Computed values

MACE-MPA-0+D3(BJ) (machine-learned potential) run on BaSi₄O₉ (P6̄c2), Br_O (2-fold site), sublattice concentration 1/18 finished: ΔE_sub = 5.59 eV